SrRh6Sn3As in P-6m2, no. 187, neutral rhodium vacancy defect (11-fold site), 33-atom cell | r²SCAN | mean density of states in a window of roughly ±0.4 eV centred on EF 0.431 states/eV per atom
HfNbMnCo in F-43m, (110) surface, 4.3 Å film | GGA-PBEsol | work function 4.11 eV
Si3GeSn2 in P3m1, no. 156, silicon-site lead (site 5 of 6), 1 in 18 | HSE (remark: doubtful: it includes the strain energy of another functional's geometry) | substitution energy 0.89 eV
Ca3Pt6PdB2 in C2/m, no. 12, platinum-site gold, 1 in 18 | HISS | mean density of states in a window of roughly ±0.4 eV centred on EF 0.170 states/eV per atom
AuCu3 in P63/mmc, no. 194, copper-site nickel, 1 in 18 | optB88-vdW (remark: doubtful: it includes the strain energy of another functional's geometry) | substitution energy 0.08 eV
CdI2-type hafnium disulfide, nanosheet, 2 layers | PBE0@PBE | ionization potential (IP) 7.27 eV
GaAlSSe2 in Cc, no. 9, (010) facet, 23.0 Å film | r²SCAN | calculated energy band gap 2.48 eV
PtAu3 in Pmm2, no. 25, gold-site nickel (site 1 of 3), 1 in 24 | HSE | substitution energy 0.55 eV
InTeS in P21/c, no. 14, (010) facet, 10.4 Å film | HSE12 | ionization potential (IP) 5.97 eV
PtPS in P213, no. 198, sulfur-site selenium, 1 in 16 | HSE | mean density of states in a window of roughly ±0.4 eV centred on EF 0.387 states/eV per atom
silica (SiO2) in P1, no. 1, silicon-site antimony (site 1 of 4), 1 in 16 | r²SCAN | total spin magnetic moment of the cell 1 μB | maximum site-projected spin moment 0.248 μB
PdN2O6 in P21/c, no. 14, nanosheet, 2 layers | v2-sregTM | CBM depth below vacuum 5.30 eV
LiZnBO3 in P-1, no. 2, neutral lithium self-interstitial, 48-atom cell | HSE | calculated largest energy gap near the Fermi level 5.031 eV | calculated energy of the lowest unoccupied state relative to the highest occupied state 0.000 eV
Mg2Au4CuSn in R-3m, no. 166 | GGA-PBEsol | mean density of states in a window of roughly ±0.4 eV centred on EF 0.285 states/eV per atom
MgLa3In12 in P4/mmm, no. 123, lanthanum-site hafnium (site 1 of 2), 1 in 6 | PET-OMat-S (machine-learned potential) | substitution energy 1.69 eV
CsAuI4O12 in C2, no. 5, oxygen-site nitrogen (site 3 of 6), 2.78% N | r²SCAN+D3(BJ) | total spin magnetic moment of the cell 1 μB | maximum site-projected spin moment 0.714 μB
Fe4Co3PtNi2 in Amm2, no. 38 | MACE-MPA-0 (machine-learned potential) | modulus of rigidity (Hill average) 74.27 GPa | modulus of elasticity (Hill average) 195.5 GPa | Poisson's ratio from the Hill-averaged bulk and shear moduli 0.316 | longitudinal acoustic velocity (polycrystalline average) 5.276 km s⁻¹ | transverse elastic wave velocity in the polycrystal 2.736 km s⁻¹ | Debye temperature ΘD from the average sound velocity 399.1 K
Ga3AlSb4 in Pm, neutral Sb vacancy (site 4 of 4), 32-atom cell | GGA-PBEsol | calculated energy of the lowest unoccupied state relative to the highest occupied state 0.000 eV | calculated largest energy gap near the Fermi level 0.285 eV
BaAgGaGe2 in I-4m2 | r²SCAN | formation enthalpy -0.39 eV per atom
HfMoPt4Si6 in Pm, no. 6, neutral platinum vacancy defect (site 1 of 4), 24-atom cell | HSE | mean density of states in a window of roughly ±0.4 eV centred on EF 0.221 states/eV per atom
ZrTi3O8 in Pm | HSE | cell volume per atom 12.1 Å3/atom
PbCdSn2Se3S in Cm, no. 8 | LDA | formation enthalpy -0.54 eV per atom
TlBiSSe in R3m | r²SCAN | unit-cell edge length a 4.197 Å | cell parameter along the c axis 22.58 Å
Heusler MnCu2In, (110) facet, 4.3 Å film | r²SCAN | net spin moment 1.12 μB per atom
In3AlN2P2 in Amm2, no. 38, neutral phosphorus vacancy defect, 32-atom cell | r²SCAN | calculated energy of the lowest unoccupied state relative to the highest occupied state 0.000 eV
Sc3Sb2Te in P63/mmc, no. 194, tellurium-site chlorine, 1 in 6 | r²SCAN | mean density of states in a window of roughly ±0.4 eV centred on EF 0.458 states/eV per atom
Hf3Co2Au3 in P-62m, no. 189, (10-10) facet, 12.0 Å film | N12 | mean density of states in a window of roughly ±0.2 eV centred on EF 0.625 states/eV per atom
A15 Cr3Ge, germanium-site aluminum, 1 in 8 | PBEsol+DMFT | max. long-lived d moment (PM state) 0.197 μB | largest instantaneous d-shell moment m_inst 1.963 μB
V4W4Sn in Imm2 | PET-OMAD-S (machine-learned potential) | K0 211 GPa
Hf3RhAu2Al3 in P-62m, no. 189 | vdW-DF-cx (remark: doubtful: it includes the strain energy of another functional's geometry) | formation enthalpy -0.70 eV per atom
TiMnRuAl in F-43m, no. 216, (110) facet, 4.2 Å film | MS-B86bl (remark: doubtful) | calculated energy band gap 0.00 eV
TiAuAl in I4mm, no. 107 | r²SCAN | formation enthalpy -0.47 eV per atom